{"compound": "WAl5", "space_group": "R-3c", "method": "r²SCAN", "states at the Fermi level per eV per atom of its element (W 5d)": 0.45, "states at the Fermi level per eV per atom of its element (Al 3p)": 0.14}
{"compound": "orthorhombic Ca3Rh4P4", "space_group": "No. 71", "method": "r²SCAN", "states at the Fermi level per eV per atom of its element (Ca 3d)": 0.23, "states at the Fermi level per eV per atom of its element (Rh 4d)": 0.46, "states at the Fermi level per eV per atom of its element (P 3p)": 0.35}
{"compound": "BaCuVS3", "space_group": "Cmcm", "method": "r²SCAN", "states at the Fermi level per eV per atom of its element (Ba 5d)": 0.006, "states at the Fermi level per eV per atom of its element (Cu 3d)": 0.073, "states at the Fermi level per eV per atom of its element (V 3d)": 0.26, "states at the Fermi level per eV per atom of its element (S 3p)": 0.046}
{"compound": "cubic Ca2Rh2O7", "space_group": "No. 227", "method": "r²SCAN", "states at the Fermi level per eV per atom of its element (Ca 3d)": 0.055, "states at the Fermi level per eV per atom of its element (Rh 4d)": 0.91, "states at the Fermi level per eV per atom of its element (O 2p)": 0.44}